Q: What does rev-vdW-DF2 give for the band of the Si-N stretch of NH2 bonded to Si (mixed with the motion of the slab's own bonds; 2 modes per cell) at the reacting site before the step N-H* + SiMe2(NMe2)2 → N-SiMe2(NMe2)* + HNMe2 on β-Si3N4(0001) covered with NH2 (6.0 nm⁻²) and NH (6.0 nm⁻²) (cell covering 1.5 square nanometres) (remark: such values missed their lab check in r2SCAN+rVV10)?
A: The intensity-weighted centroid of the harmonic frequencies is 811 cm^-1.

Task: estimate the r²SCAN+rVV10 result for the P21/c monoclinic phase of ZrO2 with Nd dopants at 12.5% of cation sites and charge-neutralizing O vacancies at 3.12% of sites (0 GPa, Zr28Nd4O62 quasirandom supercell, single configuration).
Answer: mean static k value at fixed strain 20.2, smallest principal value of ε_r^S (static) 17.2, intermediate principal static κ at fixed strain 20.9 and greatest principal value of the static relative permittivity tensor at zero strain change 22.4

Q: What does ωB97X-D3(BJ) give for gaseous YI2(OH)⁻ (doublet, anion of: hydroxodiiodoyttrium)?
A: The distance between the central Y atom and a coordinating I atom is 2.876 angstrom, the yttrium–oxygen distance is 2.017 angstrom, the I-Y-I bond angle is 115 deg, the narrowest I–Y–O angle is 112 deg and the largest angle subtended at Y by I and O is 113 deg.

Q: What does r²SCAN on an unrelaxed geometry taken from a crystal give for gaseous Ni(C4H7N2O2)2 (C4H7N2O2 has SMILES CC(=N[O-])C(C)=NO) (from the crystal with space group C2/c)?
A: The energy of the S = 1 state relative to the S = 0 state is 160 kJ/mol.

Q: What does r²SCAN give for an O atom (bonded to 2 In and 2 Zn; 3.17 Å from the defect) at an O vacancy holding two H (charge 0; as two H on metals; the missing O was bonded to 1 In, 1 Ga and 2 Zn; nearest metals In at 1.9 Å, Zn at 2.4 Å, Zn at 2.4 Å, Ga at 2.7 Å and Zn at 3.4 Å) in amorphous indium gallium zinc oxide with an atomic ratio of In:Ga:Zn = 1:1:2 (remark: not checked against measurements; a learned potential made the glass; includes a lasting rearrangement of the glass; with the core hole its sign may differ)?
A: The initial-state ΔBE(O 1s) vs. the O mean in the defect-free film is 0.45 eV and the O 1s binding energy shift in the initial-state approximation, relative to the same atom without the defect is 0.00 eV.

Task: estimate the DD-r²SCAN result for Mo_i in diamond cubic elemental silicon (μ_tot(q = +1) = 1 μB, μ_tot(q = 0) = 0 μB).
Answer: ΔQ in the one-dimensional configuration coordinate diagram (+1/0) 0.97 amu^½ Å and largest atomic displacement between the +1 and 0 charge states 0.07 angstrom

Q: What does rev-vdW-DF2 give for an adlayer of COD on Rh(111) (1.01 nm² cell, cod: 1,5-cyclooctadiene) (remark: not checked against measurements; at best metastable in rev-vdW-DF2; a forced packing, past saturation)?
A: The adsorption energy per adsorbate averaged over the adlayer, 5.0 per square nanometre, negative if bound is 1.17 eV.

Q: What does PBE0-D3(BJ) on r²SCAN+rVV10 geometries give for the reaction In-O + HF → In-F + H-O of one molecule with one In-O bond in amorphous In2O3 (at one 2.05 Å bond picked for a low product, with the attacked In bonded to 5 O, and the leaving O to 3 In at angles of 100° and 141° to the bond) (remark: a learned potential made the glass)?
A: The computed Γ-point band gap of the cell before the molecule is introduced is 2.79 eV.

Task: estimate the HSE06-D3//r²SCAN+rVV10 result for GeH4 adsorbed on bare AlN(10-10) (coverage 1.08 per nm², intact) (remark: not checked against measurements; at best metastable, as a reacted form is lower in r2SCAN+rVV10).
Answer: adsorption energy (negative if bound) -0.70 eV

Task: estimate the LDA + Landauer transport result for the Σ5 (210) symmetric tilt grain boundary about the [001] axis in L12 Al3Sc, with Mn substituting for Sc (solute coverage of 0.89 nm⁻²) (remark: the same calculation in r2SCAN missed its lab check on pure metals' clean boundaries; what a magnetic solute adds depends strongly on the functional; may not be converged).
Answer: spin-up resistance-area product 3.57 fΩ m² and spin-down resistance-area product 3.10 fΩ m²

Task: estimate the LC-ωPBE-D3(BJ)/SMD//B3LYP-D4 with no outer waters and a literature proton hydration energy result for the reaction [Fe(H3SiO4)(H2O)5]²⁺ ⇌ [Fe(H3SiO4)(OH)(H2O)4]⁺ + H⁺ in aqueous solution (ligand, in any protonation state: silicate) (remark: the same calculation in ωB97M-V/SMD missed its lab check; the method's mean absolute error on like measurements is 4.1 log units).
Answer: negative base-10 logarithm of the acid dissociation constant at 25 °C 0.4

Q: What does RPBE ΔSCF on r²SCAN+rVV10 geometries give for a surface Ni atom (bonded to H and 5 Si, and to Si of the adsorbate; 0.2 Å above the adsorbate-free surface's top heavy atom) beside intact adsorbed SiH4 on bare NiSi(010), in the setting Pnma, whose b is the shortest axis (coverage 0.89 per nm²) (remark: its lab check passed, but had no case like this; the thin slab distorts; the surface is metastable, as it has a lower form; at best metastable, as a reacted form is lower)?
A: The ΔBE(Ni 2p3/2) vs. the substrate peak is -0.48 eV.

Q: What does ωB97X-D3(BJ) give for the activated complex of the insertion SiCl4(g) + SiCl2(g) → Si2Cl6(g) (via the spin-singlet route)?
A: The length of the breaking Si–Cl bond is 2.16 angstrom, the MBO of the breaking Si–Cl bond is 0.88, the Si–Si distance of the bond being formed is 2.53 angstrom, the Si-Si Mayer bond order (forming bond) is 0.59, the r(Si–Cl) for the bond being formed is 2.49 angstrom and the Mayer bond order of the forming Si-Cl bond is 0.47.

Task: estimate the r²SCAN+rVV10//rev-vdW-DF2 result for the reaction cyclo[C(CH3)CH2CH2CHCH]* → MeCpH* + H* on Ir(211) (MeCpH: 1-methylcyclopentadiene) (remark: the same calculation in rev-vdW-DF2 missed its lab check).
Answer: E_TS − E_IS, with the adsorbed reactant as initial state 0.03 eV

Task: estimate the r²SCAN result for the H–vacancy complex in hafnium metal (P63/mmc) (H coordinated by 3 Hf, vacancy formation energy included, H referenced to gas-phase H2) (remark: not checked against measurements).
Answer: heat of solution without zero-point correction 1.65 eV and zero-point-corrected energy of solution ΔE_sol 1.71 eV

Q: What does ωB97M-V//r²SCAN+rVV10 give for the reaction O-H* + O-SiCl3* → (O)2SiCl2* + HCl (later ligand exchange; following O-H* + SiCl4 → O-SiCl3* + HCl; the grafted Si is bonded to one O of the surface) on amorphous InGaZnO4 surface with an OH density of 6.9 nm⁻² (cell cross-section 1.16 nm² parallel to the surface) (remark: r2SCAN+rVV10 missed its lab check on barriers; may be largely strain; one patch of a glass that a learned potential made)?
A: The activation energy barrier (E_a) is 0.50 eV and the reverse barrier from the adsorbed products is 0.76 eV.

Task: estimate the optB88-vdW//rev-vdW-DF2 result for the reaction TiH(NH)F* → TiH(NH)* + F* on N/Ti-terminated TiN(100) (remark: this method puts whole depositions too far uphill).
Answer: reaction energy relative to isolated adsorbed species, without coadsorbate interactions 1.22 eV

Task: estimate the HISS result for H at an interstitial site in amorphous In-Ga-Zn oxide (In:Ga:Zn = 4:2:3 at. ratio) (averaged over sites) (remark: a learned potential made the glass; not checked against measurements; in r2SCAN it would probably ionise first at some sites).
Answer: lowest single-jump barrier, M–H → M′–H, charge -1 0.85 eV

Q: What does detailed balance with unit sticking on r²SCAN+rVV10//rev-vdW-DF2 give for the CH3CH(CH3)NCH2/Ni(111) adsorption system (remark: the same calculation in rev-vdW-DF2 missed its lab check on binding energies)?
A: The common logarithm of the desorption rate coefficient k_des in s⁻¹ at 200 °C is 0.7, the common logarithm of the desorption rate coefficient k_des in s⁻¹ at 300 °C is 3.7 and the common logarithm of the desorption rate coefficient k_des in s⁻¹ at 400 °C is 5.8.

Task: estimate the PBEsol on r²SCAN+rVV10 geometries result for a shorted capacitor of wurtzite AlN (0001) between Ti-ended TiC(111) electrodes (8 cation planes thick, rock-salt TiC strained to fit the film, abrupt single-domain model) (remark: the same calculation in HSE06 missed its lab check).
Answer: electron barrier height for polarization directed away from the interface 1.72 eV, n-type Schottky barrier with polarisation pointing towards the interface 2.44 eV, Φ_p (P pointing away from the interface) 2.52 eV and hole injection barrier at the electrode to which the polarization points 1.80 eV

Q: What does PBEsol (partly with r²SCAN force constants) + T-matrix and Boltzmann transport give for Bi_C in 4H-carborundum (4H, hex. C site, net charge +1, 1E+20 defects/cc, excl. free-carrier scattering, orientation avg.) (remark: the same calculation in r2SCAN missed its lab check on dopants that give free carriers; the defect's scattering is probably a little low; from a small supercell, whose images affect the defect strongly)?
A: The κ_L at 200 K is 149 W/(m K), the κ_L at 400 K is 96.9 W/(m K) and the κ_L at 600 K is 73.7 W/(m K).

Task: estimate the PBE0-D3(BJ)//ωB97X-D3(BJ) result for gaseous Si(SiH3) (name: (silyl)silicon).
Answer: ionization energy (adiabatic) 7.77 eV

Task: estimate the HSE06 on r²SCAN geometries result for Na interstitial at the (111) CTB in carbon (Fd-3m) (net charge +1 e) (remark: not checked against measurements).
Answer: minimum segregation energy over the fault sites (E_seg < 0 when bound) -3.059 eV

Q: What does scalar-relativistic r²SCAN give for a single gas-phase pair of neutral Ca and Co atoms (lowest state found, φ defined by V(r) = (Z_1Z_2e²/4πε_0r)φ(r)) (remark: not checked against measurements; r2SCAN's free Co atom has a configuration that isn't the lowest in CCSD(T))?
A: The screening function at an interatomic distance of 0.8 Å is 0.0167, the screening function at an interatomic distance of 0.9 Å is 0.0111, the screening function at an interatomic distance of 1 Å is 0.00739, the screening function at an interatomic distance of 1.1 Å is 0.00483, the screening function at an interatomic distance of 1.2 Å is 0.00302 and the screening function at an interatomic distance of 1.3 Å is 0.00178.